Computed values

Compound, Space group, Theory, Result
Pd9Al2Te, "P4/mmm, no. 123", r2SCAN, field gradient Vzz (Al) -0.12 ×10²¹ V/m²; field gradient's asymmetry (Al) 0.00; quadrupole coupling size (Al) 0.439 MHz; highest NQR line (Al) 0.132 MHz; field gradient Vzz (Te) 11.0 ×10²¹ V/m²; field gradient's asymmetry (Te) 0.00
La4InGa, "C2/m, no. 12", r2SCAN, nearest neighbours (La–La) 3.22 Å; nearest neighbours (La–Ga) 3.26 Å; nearest neighbours (La–In) 3.41 Å
Y6Mg23As, "Fm-3m, no. 225", r2SCAN, nearest neighbours (Y–As) 2.86 Å; nearest neighbours (Mg–Mg) 2.92 Å
Hf3Fe2In, "P4/mmm, no. 123", r2SCAN, field gradient Vzz (Fe) 1.59 ×10²¹ V/m²; field gradient's asymmetry (Fe) 0.00; field gradient Vzz (In) -3.95 ×10²¹ V/m²; field gradient's asymmetry (In) 0.00; quadrupole coupling size (In) 73.7 MHz; highest NQR line (In) 12.3 MHz
Mg2Mn3O7, "P-1, no. 2", r2SCAN+U, shear modulus 38.4 GPa; Young's modulus 106 GPa; Poisson ratio 0.38; density 4.23 g/cm³; hydrostatic bulk modulus 140 GPa; universal anisotropy index 12
Ca2PtIrO6, "C2/m, no. 12", r2SCAN, electron density of states mass 19 m_e; effective density of conduction states at 300 K 2.1e+21 per cm³; distance to the next conduction band of its spin 0.21 eV; hole mass 2.2 m_e; hole density of states mass 4.5 m_e; effective density of valence states at 300 K 2.4e+20 per cm³
Hf2Rh2BiSb, "Pm, no. 6", r2SCAN, nearest neighbours (Hf–Rh) 2.67 Å; nearest neighbours (Rh–Sb) 2.70 Å; nearest neighbours (Rh–Bi) 2.74 Å
K2(H6TeO6)(NO3)2·2H2O, "P2_1/c, no. 14", r2SCAN, elastic constant (C46) -4.9 GPa
MnAgZn2, "Fm-3m, no. 225", r2SCAN, mean Bader charge (Mn) 0.55 e; mean Bader charge (Ag) -0.50 e; mean Bader charge (Zn) -0.03 e
Co2Ta9S6, "P-62m, no. 189", r2SCAN, field gradient Vzz (Co) 4.47 ×10²¹ V/m²; field gradient's asymmetry (Co) 0.00; quadrupole coupling size (Co) 45.4 MHz; highest NQR line (Co) 9.74 MHz
Ca2TaVO6, "P-1, no. 2", r2SCAN+U, electron density of states mass 2.2 m_e; effective density of conduction states at 300 K 8.3e+19 per cm³; distance to the next conduction band of its spin 0.83 eV; hole mass 8.1 m_e; hole density of states mass 12 m_e; effective density of valence states at 300 K 1e+21 per cm³
LaTh3N4, "Cmmm, no. 65", r2SCAN, states at the Fermi level per eV per atom of its element (La 5d) 0.66; states at the Fermi level per eV per atom of its element (La 4f) 0.088; states at the Fermi level per eV per atom of its element (Th 6d) 0.40; states at the Fermi level per eV per atom of its element (Th 5f) 0.26; states at the Fermi level per eV per atom of its element (N 2p) 0.052